{"formula": "a free-standing (110) film of 7 cation layers cut from rock salt (Fm-3m) GaN", "case": "bare", "xc": "HSE06 on r2SCAN+rVV10 geometries", "remark": "not checked against measurements", "energy of the crystal that it was cut from relative to the bulk wurtzite (P63mc) phase [meV per cation]": 967.8}
{"formula": "a free-standing (110) film of 3 cation layers cut from rock salt (Fm-3m) AlN", "case": "bare", "xc": "r2SCAN+rVV10", "remark": "not checked against measurements", "energy of the crystal that it was cut from relative to the bulk wurtzite (P63mc) phase [meV per cation]": 289.1}